First-principles data

La2Ni2Ga (C2/c)
functional: HSEsol
density of states within about 0.2 eV of the Fermi level: 0.530 states/eV per atom

Eu2PI (R-3m), neutral I vacancy (V_I), 28-atom cell
functional: DFT-PBEsol
spin polarisation near the Fermi level: 97.27 %
net spin moment of the cell: 98.81 μB
largest spin moment on one atom: 6.798 μB